Calculated properties

BEEF-vdW gives B$_{5}$N$_{3}$AsP (Amm2, #38) (remark: doubtful: it includes the strain energy of another functional's geometry) an energy of mixing from B5N3P2 and B5N3As2 in the Cm structure of 17.04 meV/atom.